Computed values

PBE run on bismuth oxide (P4_2/nmc) finished: theoretical density = 8.60 g/cm³, E_hull (compound itself excluded from the hull) = 26 meV atom⁻¹, atomization energy per atom = 4.05 eV/atom; vs expt.: Bi2O3 (P21/c): cohesive energy 3.5977 eV per atom (298 K, enthalpy of atomisation at 298.15 K); Bi2O3 (α (bismite), P21/c): density 9.37 g/cm³ (calculated from unit cell, X-ray density)
PBE run on Hg2GeSe4 (I-42m) finished: magnetic moment = 0.0 μB/atom
r2SCAN+rVV10 run on GdTe2O5Cl (I4/mmm) finished: theoretical density = 6.86 g/cm³, E_hull (compound itself excluded from the hull) = -7 meV atom⁻¹, atomization energy per atom = 4.70 eV/atom
r2SCAN+U run on LiFeNbO4 (Imm2) finished: theoretical electronic band gap = 0.3 eV
HSE06 run on RbPaF6 (Cmme) finished: theoretical electronic band gap = 6.5 eV
r²SCAN run on Th5C3H4 (Immm) finished: theoretical density = 10.15 g/cm³, atomization energy per atom = 5.65 eV/atom, density of states at the Fermi energy = 0.42 per eV per atom
r2SCAN+rVV10 run on Li2BeGeO4 (I-4) finished: formation enthalpy = -2.4 eV/atom
r2SCAN+U run on V3F10 (C2/m) finished: formation enthalpy = -3.1 eV/atom
r2SCAN+rVV10 run on RbFe2F6 (Imma) finished: maximum local magnetic moment = 3.77 Bohr magnetons, saturation magnetization = 0.01 T, absolute DOS spin polarization at EF = 8 %, energy advantage of parallel spin alignment over the best alternative arrangement = -55 meV per magnetic atom
r²SCAN run on τ-Ni20Al3B6 finished: formation enthalpy = -0.4 eV/atom
HSE06 run on NdTmS3 (P2_1/m) (remark: 4f levels left out) finished: theoretical lowest direct bandgap = 1.34 eV
r2SCAN+rVV10 run on 2H-niobium disulfide finished: theoretical density = 4.44 g/cm³, density of states at the Fermi energy = 0.47 per eV per atom; vs expt.: density 4.41 g/cm³ (hexagonal)
HSE06 run on CsCuC2 (P4_2/mmc) finished: theoretical lowest direct bandgap = 2.82 eV
r2SCAN+U+rVV10 run on CrRhO2(OH)2 (Pmc2_1) finished: theoretical density = 5.07 g/cm³, E_hull (compound itself excluded from the hull) = 64 meV atom⁻¹
r2SCAN+U run on CoO (Cm) finished: theoretical density = 6.42 g/cm³; vs expt.: CoO (Fm-3m): density 6.44 g/cm³ (single crystal, 298 K)
PBE run on Li8SnAs (P-3m1) finished: volume per atom = 17 Å³/atom
r2SCAN+rVV10 run on titanium beryllide (I4/mmm) finished: theoretical density = 2.33 g/cm³, E_hull (compound itself excluded from the hull) = -2 meV atom⁻¹, atomization energy per atom = 4.12 eV/atom, density of states at the Fermi energy = 0.22 per eV per atom; vs expt.: density 2.26 g/cm³ (X-ray density)
r2SCAN+rVV10 run on LiFe2Cl6 (Fdd2) finished: theoretical density = 2.95 g/cm³, atomization energy per atom = 3.54 eV/atom
r²SCAN run on YOBr (R-3m) finished: magnetic moment = 0.0 μB/atom
r²SCAN run on Sc8Ru3Rh4 (Pm-3m) finished: theoretical electronic band gap = 0.0 eV
r²SCAN run on Sm2Zn5As6 (P3m1) finished: theoretical density = 6.12 g/cm³, density of states at the Fermi energy = 0.339 per eV per atom
HSE06 run on KCuZrTe3 (Cmcm) finished: magnetic moment = 0.0 μB/atom
r²SCAN run on NaCl-type lutetium monotelluride finished: modulus of elasticity in shear = 21 GPa, Young's modulus (Y) = 59 GPa
r²SCAN run on Na2Al2Sb2O7 (P-3) finished: volume per atom = 15 Å³/atom